NTi [#225], Mn diffusing by the vacancy mechanism, N sublattice, paired with V_N, rich limits at the elemental references or the onset of spontaneous vacancy formation, other compounds not considered / PBEsol on r2SCAN geometries (remark: the same calculation in r2SCAN missed its lab check; diffusion in real samples may be far faster) / activation energy of diffusion with equilibrium vacancies, Ti-rich: 2.22 eV / activation energy of diffusion with equilibrium vacancies, N-rich: 4.76 eV